Fe$_{8}$Mn (I4/mmm, no. 139) by MEAM (force field) (remark: without LO-TO splitting) -> highest phonon wavenumber at q = 0 (without LO–TO splitting) 273 cm-1
GaMnTiC (P6$_{3}$mc, no. 186) by DFT-PBEsol (remark: without LO-TO splitting) -> highest phonon wavenumber at q = 0 (without LO–TO splitting) 704 cm-1